Computed values

| Formula | Space group | Method | Shear modulus μ [GPa] | E-modulus [GPa] |
|---|---|---|---|---|
| Nd2CuO4 | #64 | r²SCAN+U | 65 | 169 |
| Sc3Ir4Al | P4/mmm | GGA-PBEsol | 91 | 237 |
| NaGe3O | #166 | r²SCAN+rVV10 | 43 | 107 |
| Y5Sn2Te5 | #139 | GGA-PBEsol | 33 | 83 |